Simulation summary

compound, symmetry, system, functional, remark, result
Hf5Fe4Pd (101), "P4/mmm, #123", 9.1 Å thick film, r2SCAN, doubtful: it includes the strain energy of another functional's geometry, specific surface energy 2.58 J m⁻²
ordered Hf0.8Ti0.2S0.2Se1.8, "Cm, #8", "two-dimensional crystal, 1 monolayer", vdW-DF3-opt1, "doubtful: differences from other cells or methods may come from unequal k-meshes, smearings or other settings", cleaving energy 0.32 J m⁻²
Zr6Mn7, "R-3m, #166", -, MACE-MPA-0 (machine-learned potential), without LO-TO splitting, highest Γ-point phonon frequency 236 cm-1
SrMgZn2F8 (010), "Cmmm, #65", 7.0 Å thick film, r2SCAN, -, theoretical minimum vertical band gap 5.379 eV
CsBF4 (001), "Pnma, #62", 11.5 Å thick film, HSE06, -, average nearest-neighbor distance 1.683 Å; distance between the top and bottom atomic planes of the slab 10.51 Å; separation of the closest pair of atoms 1.382 Å
LaLuO3 (11-20), "P3m1, #156", 5.6 Å thick film, PBEsol, -, valence band maximum below the vacuum level 3.95 eV
ordered Mo0.5W1.5Ru5Cu, "Imm2, #44", -, PBEsol, -, volume 13.6 Å³ per atom
Zn3S2Se, "P3m1, #156", -, HSE06, -, theoretical largest E_g near the Fermi energy 2.782 eV; theoretical HOMO-LUMO energy gap ΔE_HL 2.782 eV
CaRh4P3, "P4/mmm, #123", "Pt at the Rh position, 1/16 substitution", PBEsol, -, density of states N(E) averaged over approximately E_F ± 0.4 eV 0.388 states/eV per atom
Ta2RuNiSi2 (11-20), "R3m, #160", 6.1 Å thick film, HISS, doubtful, electron work function 4.40 eV
Mn3Sn2, -, "thin (10-11)-oriented layer, ca. 9 Å thick, outermost tin exchanged for lead", HSE06, doubtful: the result may owe much to the strain of another method's geometry, net magnetic moment μ 2.10 μB per atom
BaO (10-10), "P6_3/mmc, #194", 15.6 Å thick film, rigid-ion Morse (force field), -, specific surface energy 0.46 J m⁻²
MgZn6S3Te4, "Cm, #8", "I at the Te position (site 3 of 4), 1/12 substitution", PBEsol, -, theoretical largest E_g near the Fermi energy 0.972 eV; theoretical HOMO-LUMO energy gap ΔE_HL 0.000 eV
BaGa (11-20), "P6_3/mmc, #194", 16.8 Å thick film, HSE06, -, theoretical energy gap 0.00 eV
Mo4ReS9Te, Cm, "sheet, 1 layer", r²SCAN+D3(BJ), doubtful, electron work function 3.97 eV
CoNiPtSi3, "Pm, #6", -, WC, -, density of states N(E) averaged over approximately E_F ± 0.4 eV 0.267 states/eV per atom
BeZn3S2Se2, "Cmm2, #35", "neutral Be vacancy, 32 atoms/cell", HSEsol, -, theoretical largest E_g near the Fermi energy 2.982 eV; theoretical HOMO-LUMO energy gap ΔE_HL 0.000 eV
Ti5Ni7, P-3m1, "(10-10) surface, 12.4 Å film", HISS, -, density of states N(E) averaged over approximately E_F ± 0.2 eV 0.553 states/eV per atom
BaPbAl4O8, Pm, -, r2SCAN, -, Debye temperature (elastic) 410.3 K
Ba2GaSnP, "P-1, #2", "neutral Ba vacancy (3-fold site), 30 atoms/cell", PBEsol, -, theoretical HOMO-LUMO energy gap ΔE_HL 0.000 eV
ZrNb3N4, P-6m2, -, HSE06, -, density of states N(E) averaged over approximately E_F ± 0.4 eV 0.185 states/eV per atom
SrCu4Sn2 (101), "I4/mcm, #140", 8.4 Å thick film, PBEsol, -, density of states N(E) averaged over approximately E_F ± 0.2 eV 0.404 states/eV per atom
Mo2Ru5, "R-3m, #166", -, r2SCAN, -, unit-cell parameter a 2.713 Å; c-axis length 46.66 Å; D_calc 11.68 g cm⁻³; average nearest-neighbor distance 2.692 Å; separation of the closest pair of atoms 2.673 Å
MnCo5Ga4, P4/mmm, -, PBEsol, -, unit-cell parameter a 2.844 Å; c-axis length 14.11 Å; D_calc 9.151 g cm⁻³; average nearest-neighbor distance 2.448 Å; separation of the closest pair of atoms 2.438 Å
NiCu11Sn4, "Pmm2, #25", -, HISS, -, density of states N(E) averaged over approximately E_F ± 0.4 eV 0.213 states/eV per atom
ordered Pd3Te0.5Se3.5, "Cm, #8", -, r²SCAN+D3(BJ), -, mean nearest-neighbour (NN) distance of tellurium for a coordination number of 3 2.639 Å; mean nearest-neighbour (NN) distance of selenium for a coordination number of 3 2.486 Å
Hf5Si3, "P6_3/mcm, #193", "K at the Hf position (15-fold site), 1/20 substitution", r2SCAN, -, density of states N(E) averaged over approximately E_F ± 0.4 eV 0.463 states/eV per atom
Sr2NiTaO6, "I4/m, #87", "neutral Ta antisite on the Sr site, 40 atoms/cell", PBEsol, -, density of states N(E) averaged over approximately E_F ± 0.4 eV 0.241 states/eV per atom; spin polarisation in the vicinity of the Fermi level 23.37 %; total magnetic moment per cell 7 Bohr magnetons; maximum local spin moment 1.355 Bohr magnetons
LaPtAs, I41md, "(110) surface, 8.9 Å film", HSE06, -, theoretical energy gap 0.32 eV
LiVSe2, "R3m, #160", "Mg at the vanadium position, 1/7 substitution", r2SCAN, -, total magnetic moment per cell 11 Bohr magnetons; maximum local spin moment 1.925 Bohr magnetons
SrAgIn2Sn, "I4mm, #107", -, r2SCAN, -, density of states N(E) averaged over approximately E_F ± 0.2 eV 0.202 states/eV per atom
RhAuIn4 (101), "P4/mmm, #123", 3.7 Å thick film, PBEsol, -, electron work function 4.03 eV